Simulation summary

Task: estimate the r²SCAN+SOC result for the (010) surface of IrPdSi2 in P21/m (10.5 Å film).
Answer: density of states within about 0.2 eV of the Fermi level 0.346 states/eV per atom